DFT results

compound; symmetry; system; functional; remark; maximum zone-center phonon frequency (no LO-TO splitting) [cm^-1]
TeAsBr; P3m1, trigonal; -; PET-MAD-S 1.6+D3(BJ) (machine-learned potential); without LO-TO splitting; 227
FePt8; I4/mmm, tetragonal; -; SevenNet-l3i5 (machine-learned potential); without LO-TO splitting; 167
MoCu3S4; P-43m, cubic; -; PET-OMat-S (machine-learned potential); without LO-TO splitting; 385
C6H7NO3; P21/m, monoclinic; at 3 GPa; PET-OMAD-S+D3(BJ) (machine-learned potential); without LO-TO splitting; 3159
RuMn3Ag2; Pm, monoclinic; -; PET-OMat-S (machine-learned potential); "doubtful; without LO-TO splitting"; 214
Cs2UO2I4; C2/m; -; DFT (PBEsol); without LO-TO splitting; 897
Sc2CrPt9; P4/mmm; -; PET-OMat-S (machine-learned potential); without LO-TO splitting; 246
PdInSn4; P4/mmm, tetragonal; -; DFT-LDA; without LO-TO splitting; 151
Ti2Ag2ZnF14; C2/m; -; SevenNet-l3i5 (machine-learned potential); without LO-TO splitting; 608
Sn4B2TeSe; P-6m2, hexagonal; -; PET-MAD-S 1.6 (machine-learned potential); without LO-TO splitting; 334
La2Pt4GaAl3; P-4m2, tetragonal; -; PET-OMat-S (machine-learned potential); without LO-TO splitting; 337
Y3PdNiCuSi3; P-6, hexagonal; -; DFT (PBEsol); without LO-TO splitting; 292
Mn2IrRh2PtAl2; P-4m2, tetragonal; -; DFT (PBEsol); without LO-TO splitting; 349
Mg2La2Sb2N; I4/mmm; -; MACE-MPA-0 (machine-learned potential); without LO-TO splitting; 377
LaAg5S4; C2/m, monoclinic; -; PET-OMAD-S (machine-learned potential); without LO-TO splitting; 279
MnNiAl2; P4/mmm, tetragonal; -; DFT (r2SCAN); without LO-TO splitting; 324